Calculations on Zr6SeS3 (Amm2, #38) with OFR2 (remark: doubtful: it includes the strain energy of another functional's geometry) yield an energy of mixing from Zr3Se2 and Zr3S2 in the I4/mmm structure of 11.13 meV/atom.